{"formula": "NdMnPO", "sg": "P4/nmm", "xc": "r²SCAN", "⟨μ_spin(Mn)⟩ including induced moments [Bohr magnetons]": 3.8}
{"formula": "Cs3Mo2Cl9", "sg": "P63/mmc", "xc": "r2SCAN+U+rVV10", "⟨μ_spin(Mo)⟩ including induced moments [Bohr magnetons]": 3}
{"formula": "CoSn2O5", "sg": "Cmcm", "xc": "r2SCAN+U", "⟨μ_spin(Co)⟩ including induced moments [Bohr magnetons]": 3}
{"formula": "MnRhO4", "sg": "I41md", "xc": "r²SCAN", "⟨μ_spin(Mn)⟩ including induced moments [Bohr magnetons]": 2}
{"formula": "TiFeGa5", "sg": "P4/mmm", "xc": "r²SCAN", "⟨μ_spin(Fe)⟩ including induced moments [Bohr magnetons]": 1.35}
{"formula": "K3CrF6", "sg": "Fm-3m", "xc": "r2SCAN+U", "⟨μ_spin(Cr)⟩ including induced moments [Bohr magnetons]": 3}
{"formula": "Ca2MnNbO6", "sg": "P21/m", "xc": "r2SCAN+U", "⟨μ_spin(Mn)⟩ including induced moments [Bohr magnetons]": 4}
{"formula": "Tl5Os2Br12", "sg": "P-1", "xc": "r²SCAN", "⟨μ_spin(Os)⟩ including induced moments [Bohr magnetons]": 0.10}
{"formula": "CsTlNiF6", "sg": "Imma", "xc": "r2SCAN+U", "⟨μ_spin(Ni)⟩ including induced moments [Bohr magnetons]": 2}
{"formula": "Mn2V3O8", "sg": "C2/m", "xc": "r2SCAN+U", "⟨μ_spin(Mn)⟩ including induced moments [Bohr magnetons]": 5}
{"formula": "Ca2CrF8", "sg": "P-1", "xc": "r2SCAN+U", "⟨μ_spin(Cr)⟩ including induced moments [Bohr magnetons]": 2}
{"formula": "AgRhTeO6", "sg": "P-31c", "xc": "r²SCAN", "⟨μ_spin(Rh)⟩ including induced moments [Bohr magnetons]": 1.39}
{"formula": "GdAt2Br", "sg": "C2/m", "xc": "r2SCAN+rVV10", "⟨μ_spin(Gd)⟩ including induced moments [Bohr magnetons]": 7}
{"formula": "Gd2Ti2O5S2", "sg": "I4/mmm", "xc": "r²SCAN", "⟨μ_spin(Gd)⟩ including induced moments [Bohr magnetons]": 7}
{"formula": "FeV(P2O7)2", "sg": "P1", "xc": "r2SCAN+U", "⟨μ_spin(Fe)⟩ including induced moments [Bohr magnetons]": 5}
{"formula": "CrMoF6", "sg": "R-3", "xc": "r2SCAN+U", "⟨μ_spin(Cr)⟩ including induced moments [Bohr magnetons]": 3, "⟨μ_spin(Mo)⟩ including induced moments [Bohr magnetons]": 3}